Computed values

Task: estimate the r2SCAN meta-GGA result for a substitutional Cu impurity at the Si site (Cu_{Si}) in orthorhombic ZrSi2 (zirconium disilicide) [Cmcm, orthorhombic] (Si site, Wyckoff 4c, nearest neighbor Si, dNN = 2.60 Å).
Answer: point-defect relaxation volume from a 216-site supercell calculation -1.8 Å³, nearest defect atom–Si distance 2.52 Å and Bader charge on the Cu point-defect atom -0.37 e

Task: estimate the DD-r²SCAN result for a substitutional Ni impurity at the Ge site (Ni_{Ge}) in tetragonal germanium(IV) oxide (most favourable atomic arrangement for each defect charge) (remark: not checked against measurements).
Answer: relaxation volume for q = -1, EF at the VBM 2.4 Å³ and relaxation volume ΔV_rel of the -1 charge state, Fermi energy at the conduction band edge -6.0 Å³